Calculations on a neutral Zr interstitial in ZrGaAl (Pnma) (24-atom cell) with DFT (LDA) yield a density of states within about 0.4 eV of the Fermi energy of 0.451 states/eV per atom.
With DFT (LDA), we obtain for ZnSnCSe (I212121) a density of states within about 0.4 eV of the Fermi energy of 0.063 states/eV per atom.
Calculations on a neutral La-on-Zn antisite in La4CuZn (P4/mmm) (24-atom cell) with DFT (PBEsol) yield a density of states within about 0.4 eV of the Fermi energy of 1.186 states/eV per atom.
With DFT (PBEsol), we obtain for a Li substitutional on Cu in CuMg4O5 (No. 139) (substitution level 1/5) a density of states within about 0.4 eV of the Fermi energy of 0.159 states/eV per atom, a DOS spin polarization near EF of -10.49 %, a total magnetic moment per cell of 3.352 μB and a maximum local spin moment of 0.481 μB.
With vdW-DF-cx, we obtain for a Ga substitutional on Zn (next to 4 Ru and 8 Zn) in Zn5Ag2Ru (No. 12) (substitution level 1/20) (remark: doubtful: the average over energy may be far from the value at the Fermi level itself, and can even change the other way) a density of states within about 0.4 eV of the Fermi energy of 0.370 states/eV per atom.
Calculations on an Ir substitutional on Co in Co2Fe7Y3 (No. 12) (substitution level 1/6) with DFT (PBEsol) yield a density of states within about 0.4 eV of the Fermi energy of 1.081 states/eV per atom, a DOS spin polarization near EF of -24.48 %, a total magnetic moment per cell of 42.98 μB and a maximum local spin moment of 1.984 μB.
With r2SCAN+SOC, we obtain for InPd3Ba2 (No. 166) a density of states within about 0.4 eV of the Fermi energy of 0.573 states/eV per atom.
With r2SCAN+SOC, we obtain for a vanadium substitutional on Ti (site 3 of 3) in Al2CrTi3C2 (No. 156) (substitution level 1/12) a density of states within about 0.4 eV of the Fermi energy of 0.490 states/eV per atom.
Calculations on a Sr substitutional on In in InPd3 (No. 221) (substitution level 1/8) with r2SCAN+SOC yield a density of states within about 0.4 eV of the Fermi energy of 0.690 states/eV per atom.
With DFT (PBEsol), we obtain for Zr6IrSb2 (P-62m) a density of states within about 0.4 eV of the Fermi energy of 0.803 states/eV per atom.
Calculations on Ir3NbY2 (No. 194) with TM yield a density of states within about 0.4 eV of the Fermi energy of 0.683 states/eV per atom.
With hybrid DFT (HSE06), we obtain for a Ni substitutional on Zn (12-fold site) in Zn2Ti Laves phase (substitution level 1/24) a density of states within about 0.4 eV of the Fermi energy of 0.361 states/eV per atom, a DOS spin polarization near EF of -4.34 %, a total magnetic moment per cell of 18.57 μB and a maximum local spin moment of 1.345 μB.
With DFT (LDA), we obtain for neutral H at an interstitial site in Ir2WV (No. 123) (supercell of 32 atoms) a density of states within about 0.4 eV of the Fermi energy of 0.757 states/eV per atom.
Calculations on Hf2Ta2S5Se3 (P3m1) with HSE06+D3(BJ) yield a density of states within about 0.4 eV of the Fermi energy of 0.282 states/eV per atom.
With DFT (PBEsol), we obtain for HfTi3CN3 (No. 38) a density of states within about 0.4 eV of the Fermi energy of 0.357 states/eV per atom, an isotropic shear modulus μ (Hill approximation) of 192.7 GPa, a VRH Young's modulus of 470.4 GPa and a νH of 0.220.
With HISS, we obtain for a Hf substitutional on Nb in L12 Ru3Nb (substitution level 1/8) a density of states within about 0.4 eV of the Fermi energy of 0.806 states/eV per atom.
With DFT (PBEsol), we obtain for Ta2AlC MAX phase (P63/mmc) a density of states within about 0.4 eV of the Fermi energy of 0.309 states/eV per atom.
Calculations on epsilon-Al8Fe5 with HSE12s yield a density of states within about 0.4 eV of the Fermi energy of 0.260 states/eV per atom, a DOS spin polarization near EF of -7.90 % and a maximum local spin moment of 2.971 μB.
Calculations on neutral In on the Sc site in InAg3Sc3Se8 (No. 166) (supercell of 30 atoms) with DFT (LDA) yield a density of states within about 0.4 eV of the Fermi energy of 0.433 states/eV per atom.
With r2SCAN+SOC, we obtain for Si substituting for Al in MgLaPt4Al2 (R-3m) (1 in 8) a density of states within about 0.4 eV of the Fermi energy of 0.351 states/eV per atom.
Calculations on a Pt substitutional on Ru (next to 4 Co, 4 Cu and 4 Ru) in Cu2NiCo2Ru3 (No. 21) (substitution level 1/12) with DFT (r2SCAN) yield a density of states within about 0.4 eV of the Fermi energy of 0.988 states/eV per atom, a DOS spin polarization near EF of -14.62 %, a total magnetic moment per cell of 22.17 μB and a maximum local spin moment of 1.842 μB.
With r2SCAN+rVV10, we obtain for Nb3Ta5C2N2 (No. 156) a density of states within about 0.4 eV of the Fermi energy of 0.367 states/eV per atom.
With rVV10, we obtain for CuRh (No. 141) a density of states within about 0.4 eV of the Fermi energy of 1.183 states/eV per atom.
Calculations on WTa3 (No. 123) with DFT (PBEsol) yield a density of states within about 0.4 eV of the Fermi energy of 1.064 states/eV per atom, an isotropic shear modulus μ (Hill approximation) of 73.36 GPa, a VRH Young's modulus of 199.1 GPa, a νH of 0.357, a longitudinal sound velocity vl (polycrystalline) of 4.319 km s⁻¹ and a shear sound speed (polycrystalline) of 2.038 km s⁻¹.
Calculations on a Mo substitutional on Au in α-AuTi (substitution level 1/16) with TM yield a density of states within about 0.4 eV of the Fermi energy of 0.683 states/eV per atom.
With DFT (r2SCAN), we obtain for neutral B at an interstitial site in NbTaZr2N4 (No. 156) (supercell of 32 atoms) a density of states within about 0.4 eV of the Fermi energy of 0.290 states/eV per atom.
Calculations on a neutral Ru vacancy in RuNi6Zn (P4/mmm) (32-atom cell) with MS-B86bl yield a density of states within about 0.4 eV of the Fermi energy of 0.902 states/eV per atom, a DOS spin polarization near EF of -17.15 %, a total magnetic moment per cell of 16.33 μB and a maximum local spin moment of 1.338 μB.
Calculations on ordered W0.1875Mo0.8125 (No. 38) with DFT (LDA) yield a density of states within about 0.4 eV of the Fermi energy of 0.662 states/eV per atom.
Calculations on Bi8Ag3Ca4 (No. 115) with DFT (r2SCAN) yield a density of states within about 0.4 eV of the Fermi energy of 0.556 states/eV per atom.
With DFT (r2SCAN), we obtain for a Nb substitutional on Al in AlTi3C (No. 221) (with 25% niobium) a density of states within about 0.4 eV of the Fermi energy of 0.658 states/eV per atom.
Calculations on an Al substitutional on Ge in SnIr2LaGe (No. 129) (substitution level 1/8) with GAM yield a density of states within about 0.4 eV of the Fermi energy of 0.684 states/eV per atom.
Calculations on a Cu substitutional on Fe (site 2 of 5) in CoFe7B4 (No. 38) (substitution level 1/21) with BEEF-vdW yield a density of states within about 0.4 eV of the Fermi energy of 0.737 states/eV per atom, a DOS spin polarization near EF of -28.74 %, a total magnetic moment per cell of 42.59 μB and a maximum local spin moment of 2.213 μB.